{"compound": "tetragonal Fe5Pd7", "space_group": "P4/mmm", "system": "(113) surface", "method": "DFT (PBEsol)", "vacuum work function [eV]": 4.95}
{"compound": "tetragonal ordered Hf0.5Zr0.5C", "space_group": "P4/mmm", "system": "(110) surface", "method": "r2SCAN meta-GGA", "vacuum work function [eV]": 4.14}
{"compound": "orthorhombic Fe5B6", "space_group": "Cmmm", "system": "(111) surface", "method": "r2SCAN+rVV10", "vacuum work function [eV]": 5.08}
{"compound": "ScGe", "space_group": "Cmcm", "system": "(001) surface", "method": "r2SCAN meta-GGA", "vacuum work function [eV]": 3.70}
{"compound": "orthorhombic Cs3Au2", "space_group": "Pnma", "system": "(301) surface", "method": "r2SCAN meta-GGA", "vacuum work function [eV]": 1.74}
{"compound": "tetragonal ZrTa2Al4", "space_group": "I4/mmm", "system": "(301) surface", "method": "r2SCAN meta-GGA", "vacuum work function [eV]": 3.95}
{"compound": "YCu2Te3", "space_group": "C2/m", "system": "(001) surface", "method": "r2SCAN+rVV10", "vacuum work function [eV]": 5.61}
{"compound": "L11 NiCu", "space_group": "R-3m", "system": "(02-21) surface", "method": "r2SCAN+rVV10", "vacuum work function [eV]": 4.77}